DFT results

crystal; symmetry; case; functional; remark; result
Bi8TeSe3S2; Pm; -; rev-vdW-DF2; -; enthalpy of formation -0.28 eV/atom
Pb5STe4(010) surface; C2/m; film thickness 9.0 Å; HSE06 hybrid DFT; -; "mean nearest-neighbor separation 2.949 Å; slab thickness between the outermost nuclei 7.270 Å; closest atom–atom distance 2.727 Å"
CaAg6Ga4; P-6m2; -; MS1; -; density of states N(E) averaged over approximately EF ± 0.4 eV 0.346 states/eV per atom
Ba4ZnCuH12; Cmmm; -; r2SCAN meta-GGA; doubtful: the cell and its end members may not have kept one structure; enthalpy of mixing ΔH_mix from the I4/mmm end members Ba2CuH6 and Ba2ZnH6 11.24 meV atom⁻¹
HfPTe; C2/m; neutral P self-interstitial, supercell of 30 atoms; r2SCAN+SOC; -; density of states N(E) averaged over approximately EF ± 0.4 eV 0.236 states/eV per atom
Mn5Ge(100) surface; Cmmm; film thickness 5.6 Å; DFT (PBEsol); doubtful; computed electronic band gap 0.00 eV
TiRu4Al3; I4/mmm; neutral missing Al atom (site 1 of 2), 32-atom supercell, referenced to the pure elements; HSE06 hybrid DFT; doubtful: it includes the strain energy of another functional's geometry; E_f 6.10 eV
MnGa6; Cmcm; -; HSE06 hybrid DFT; -; density of states N(E) averaged over approximately EF ± 0.4 eV 0.208 states/eV per atom
Cs2ThCl6; Fm-3m; (111) surface, 12.3 Å film; r2SCAN meta-GGA; -; ionization energy 7.41 eV
La8RuIrPt2; P2/m; Ag substituting for Pt, 1 in 8; DFT (PBEsol); -; density of states N(E) averaged over approximately EF ± 0.4 eV 1.056 states/eV per atom
CsYSnCl6(11-20) surface; P312; film thickness 3.6 Å; HSE12s; -; electron affinity 3.12 eV
Ga4N3P; Pmn21; neutral interstitial Li atom, 32-atom supercell, referenced to the pure elements; N12; doubtful: it includes the strain energy of another functional's geometry; E_f 1.62 eV